DFT results

* Mg3ZnCl8 [R-3m, rhombohedral]: r2SCAN+rVV10 layer thickness between outermost nuclei 2.75 Å, layer strain when freed 0.0 %, layer spacing in the crystal 5.83 Å, shortest contact between layers 3.72 Å